Calculated properties

- trigonal Mg₂Ga (P31c), Si(Ga) (9-fold site), 1 out of 18: HSE06 (remark: doubtful: the cells may differ in a second way, such as a distortion that only some of them made, so their differences needn't come from the stated change) electronic density of states near the Fermi level (within about 0.4 eV) 0.259 states/eV per atom
- rhombohedral In₆GaN₇ (R-3), O(N) (next to 6 In), O doping level: 14.3%: PBEsol electronic density of states near the Fermi level (within about 0.4 eV) 0.100 states/eV per atom
- AlB2-type HfB2 (P6/mmm), Nb substituting for Hf, 1 in 8: TM electronic density of states near the Fermi level (within about 0.4 eV) 0.140 states/eV per atom
- hexagonal Pt₂Si₃ (P6₃/mmc), Rh(Si) (6-fold site), Rh doping level: 16.7%: HSE03+SOC electronic density of states near the Fermi level (within about 0.4 eV) 0.325 states/eV per atom